First-principles data

We ran r²SCAN on Mn6Co5Ni (Immm, orthorhombic) and found that its unit-cell edge length a is 4.037 Å, its lattice parameter b is 5.710 Å and its c lattice constant is 12.10 Å.